Simulation summary

r2SCAN meta-GGA gives LaZnPO [P4/nmm, No. 129] a formation energy of -2.12 eV per atom.
DFT (PBEsol) gives La3LuCo4Si4 [I4mm, No. 107] (remark: doubtful: it relaxed to a cell whose proportions differ from the given one's by over 8%) a bulk modulus of 69 GPa.
PET-OMat-S (machine-learned potential) gives ordered Ga0.25Al0.75N [C2/m, No. 12] ((001) in-plane biaxial strain of -3%) a mean lattice thermal conductivity at 300 K of 22.76 W/(m K) and a mean lattice thermal conductivity at 300 K with a single isotope of each element of 22.92 W/(m K).
DFT (PBEsol) gives ordered Mg0.25Cd0.25Hg0.5S [I-42m, No. 121] a bulk modulus of 60 GPa.